Simulation summary

With HSEsol, we obtain for the magnesium zinc gallium selenide Mg8Zn3GaSe12 (space group Cm) a computed band gap of 1.08 eV.

With HSE, we obtain for O9Si4Sr (space group Ama2) a computed band gap of 6.46 eV.

Calculations on calcia (CaO) (space group P6_3/mmc) with GW (G0W0@r2SCAN) yield a computed band gap of 6.59 eV. When CaO (NaCl type, Fm-3m) is measured, the band gap is 7.0 eV (approximate value).

Calculations on S4Sb3Ta2 (space group P2_1/m) with r2SCAN+D4 yield a computed band gap of 0.00 eV.

With HSE, we obtain for Cd14GeTe16 (space group Pmm2) a computed band gap of 0.83 eV.

With r²SCAN, we obtain for CsZr18Se4S12 (space group Cmm2) a computed band gap of 0.00 eV.

With HSE, we obtain for As6CrGdIn16Se36 (space group P1) a computed band gap of 1.46 eV.

With PBE0, we obtain for ordered Ba0.8Sr0.2O (space group I4/m) a computed band gap of 4.20 eV.

Calculations on ordered MgTe0.8Se0.2 (space group R3m) with DD-r2SCANH with spin-orbit coupling yield a computed band gap of 1.80 eV.

With HSE, we obtain for the lanthanum vanadium oxide La2VO5 (space group Pnma) a computed band gap of 2.89 eV.

Calculations on the silver scandium iodide Ag3ScI6 (space group P31m) with r²SCAN yield a computed band gap of 2.10 eV.

Calculations on the lanthanum gold bismuth antimonide La5Au2Bi3Sb2 (space group R3m) with r2SCAN+D4 yield a computed band gap of 0.00 eV.

With HSEsol, we obtain for B8Ba23HgO24Sb8 (space group P3m1) a computed band gap of 1.29 eV.

Calculations on Al3H3N4 (space group P2_1) with HSE yield a computed band gap of 4.87 eV.

With r²SCAN, we obtain for the cesium barium ruthenium arsenide CsBaRu4As4 (space group P4/mmm) a computed band gap of 0.00 eV.

With HSE, we obtain for thallium(III) arsenate (TlAsO4) (space group Cmcm) a computed band gap of 2.07 eV.

With DD-r2SCANH with spin-orbit coupling, we obtain for ordered LiSr0.25Ca0.75AlN2 (space group P1) a computed band gap of 4.55 eV.

Calculations on mercuric chromate (HgCrO4) (space group Pnma) with r²SCAN yield a computed band gap of 2.12 eV.

Calculations on the rubidium strontium oxide Rb2SrO2 (space group Pbcn) with HSE yield a computed band gap of 2.95 eV.

Calculations on zinc pyroarsenate (Zn2As2O7) (space group C2/c) with GW (G0W0@r2SCAN) yield a computed band gap of 5.09 eV.

Calculations on As15BeIn15Se (space group R3m) with HSEsol yield a computed band gap of 0.61 eV.

Calculations on BiKMoO8W (space group C2) with r2SCAN+rVV10 yield a computed band gap of 3.46 eV.

Calculations on Ag3AsMg2O6 (space group C2/m) with r2SCANh yield a computed band gap of 2.05 eV.

With r2SCAN+rVV10, we obtain for thallium indium diselenide (TlInSe2) (space group C2/c) a computed band gap of 1.36 eV. As measured, TlInSe2 (I4/mcm) has a band gap of 1.22 eV (single crystal, 300 K, indirect).

Calculations on thorium ditelluride (ThTe2) (space group Pnma) (start: r²SCAN) with GW (G0W0@r2SCAN) yield a computed band gap of 0.82 eV.

With r²SCAN, we obtain for the palladium silicide Pd4Si (space group Cmmm) a computed band gap of 0.00 eV.

With HSE, we obtain for AsO5Ta (space group C2/c) a computed band gap of 5.34 eV.

With HSE, we obtain for AsB4P3 (space group Pmn2_1) a computed band gap of 1.68 eV.

Calculations on GaLiO8TeW (space group P2) with r²SCAN yield a computed band gap of 3.39 eV.

Calculations on chalcopyrite As2MgSn with HSE06+D3 yield a computed band gap of 1.47 eV.

With r²SCAN, we obtain for the bismuth vanadium oxide BiV2O4 (space group Cc) a computed band gap of 0.00 eV.

Calculations on Nb4O11 (space group P1) with HSE yield a computed band gap of 3.77 eV.